First-principles data

We ran r2SCAN meta-GGA on AuScZn2 (space group Fm-3m) and found that its ΔHf is -0.49 eV atom⁻¹. When NbCu (space group P63/mmc) is calculated with PW91, the ΔHf is 0.55 eV atom⁻¹.